Computed values

At the r2SCAN+rVV10 level, ScLaSe3 (Pnma) shows a Sc quadrupolar coupling constant CQ (absolute value) of 9.38 MHz and a Sc NQR frequency ν_NQR (highest line) of 1.89 MHz.